Computed values

According to DFT (LDA), BaNiIn [P6_3/mmc] has a calculated E_gap of 0.0 eV.
At the hybrid DFT (HSE06) level, Ti4InC2P [P-6m2] shows a calculated E_gap of 0.0 eV.
At the AM05 level, BeMn3Te4 [P3m1] (remark: not the ground state) shows a calculated E_gap of 0.0 eV.
According to r²SCAN+rVV10, CsCl-type CoFe (+2.4% biaxial strain in the (110) plane, other dimensions held) has a calculated E_gap of 0.0 eV. When unstrained CoFe (phase not stated) is measured, the band gap is 0 eV (metallic, no gap).
At the hybrid DFT (HSE06) level, ordered BeTe0.75Se0.25 [Amm2] shows a calculated E_gap of 2.5 eV.
According to DFT-PBEsol, ordered Lu2Se2.5S0.5 [P-1] (on the lattice of Y4Se5S) has a calculated E_gap of 1.3 eV.
According to HSE06+D3(BJ), Mg3InAlS6 [R3m] has a calculated E_gap of 1.6 eV.
At the hybrid DFT (HSE06) level, CdSnAsSb [R3m] (+4.5% uniaxial strain along [0001]) shows a calculated E_gap of 0.0 eV.
At the hybrid DFT (HSE06) level, K6O2Se [P-31m] shows a calculated E_gap of 1.9 eV.
According to PBEsol+DMFT, TaZrMoS6 [P3m1] has a calculated E_gap of 0.0 eV.
At the hybrid DFT (HSE06) level, AgBSe2 [I-42d] shows a calculated E_gap of 2.6 eV.
According to DFT (LDA), LaPd2As2 [Fmmm] has a calculated E_gap of 0.0 eV. When LaPd2As2 (collapsed 122 structure) is measured, the band gap is 0 eV (a metal, no gap).